Simulation summary

When Rb3TeF in Pm-3m, no. 221 is calculated with LDA, the cell volume per atom is 31 Å³ per atom. When Sr4SnSi2GeO12 in P1, no. 1 is calculated with r²SCAN, the mean electronic dielectric constant ε∞ is 2.977 and the polarization-averaged long-wavelength refractive index is 1.726. We ran r²SCAN on Y2Ni4SnSi3 in Amm2, no. 38 and found that its enthalpy of formation is -0.8 eV atom⁻¹. We ran r²SCAN+D3(BJ) on V2CSe2 in R-3m, no. 166 and found that its minimum optical phonon frequency ω_min at the Γ point (imaginary modes negative) is 111.0 cm-1. When Na2CdSnSe2S2 in C2, no. 5 is calculated with DSH, the calculated electronic band gap is 3.5 eV. When ordered CuIn0.5Ga0.5 in P4/mmm, no. 123 is calculated with vdW-DF-cx, the calculated electronic band gap is 0.0 eV. We ran optB88-vdW on CrB-type MoB and found that its D(E) averaged from about 0.2 eV below to about 0.2 eV above EF is 0.462 states/eV per atom and its mean Fermi speed is 5.694 10⁵ m/s. When TiIrRuCu in Pmmm, no. 47 is calculated with r²SCAN, the density is 12.41 g/cm³, the avg. NN distance rNN is 2.634 Å, the lattice constant a is 3.578 Å, the unit-cell edge length b is 3.868 Å, the lattice parameter c is 3.915 Å and the ⟨dNN⟩ (Ru site, 12-fold coordination) is 2.679 Å. We ran GFN1-xTB (tight binding) on ordered Si0.5Ge0.25Sn0.25 in Fmm2, no. 42 and found that its cell volume per atom is 26 Å³ per atom. When Mg2Zn2Se3Te in C2, no. 5 is calculated with MACE-MPA-0 (machine-learned potential), the incompressibility is 47 GPa. We ran WC on PdGa2 in Fm-3m, no. 225 and found that its D(E) averaged from about 0.2 eV below to about 0.2 eV above EF is 0.379 states/eV per atom and its mean Fermi speed is 10.65 10⁵ m/s. When Ca2SnSb2 in Immm, no. 71 is calculated with GGA-PBEsol, the calculated electronic band gap is 0.0 eV. We ran GGA-PBEsol on ordered AlAs0.2Sb0.8 in R3m, no. 160 and found that its single-crystal elastic constant C13 is 30.97 GPa, its single-crystal elastic constant C33 is 109.0 GPa, its single-crystal elastic constant C44 is 26.55 GPa, its νH is 0.273, its empirical Vickers hardness estimate is 4.538 GPa and its aggregate compressional wave velocity VP is 4.829 km/s. When GaAlAsSb in P3m1, no. 156 is calculated with HSE, the calculated direct band gap is 0.369 eV and the hole effective mass mh* harmonically averaged over directions is 0.173 mₑ. When K2MgC2O6 in R-3m, no. 166 is calculated with PBEsol0, the calculated direct band gap is 6.898 eV. We ran GGA-PBEsol on GeSi8C in R3m, no. 160 (+1.5% biaxial strain parallel to (10-10), zero out-of-plane strain) (remark: without LO-TO splitting) and found that its highest-frequency Γ mode without LO–TO splitting is 705 cm-1. When Cu2PS4 in I-42m, no. 121 is calculated with GGA-PBEsol, the incompressibility is 47 GPa. We ran r²SCAN+rVV10 on MnHfBr6 in R-3 and found that its net magnetic moment μ is 0.6 μ_B/atom. We ran r²SCAN+rVV10 on Co4PtNi in P6/mmm, no. 191 (under 12 GPa) and found that its cell volume per atom is 11 Å³ per atom. We ran r²SCAN on Pd2AuAl3 in P4/mmm, no. 123 and found that its density is 9.188 g/cm³, its avg. NN distance rNN is 2.655 Å, its lattice constant a is 3.095 Å, its lattice parameter c is 9.259 Å and its ⟨dNN⟩ (Au site, 8-fold coordination) is 2.744 Å. We ran RS-DDH on BaCaSnF8 in Cm, no. 8 and found that its calculated electronic band gap is 9.5 eV. We ran LDA on Cu2HgGeS2Te2 in C2, no. 5 (biaxial ε∥ = +2%, (010) plane) (remark: doubtful: the gap is so narrow that the bands may be crossed or inverted) and found that its calculated electronic band gap is 0.0 eV. We ran r²SCAN on Pd3Cd2 in I4/mmm (remark: without LO-TO splitting) and found that its highest-frequency Γ mode without LO–TO splitting is 185 cm-1. We ran GGA-PBEsol on Sc6NiPd2Zn3 in Cmmm, no. 65 and found that its enthalpy of formation is -0.6 eV atom⁻¹.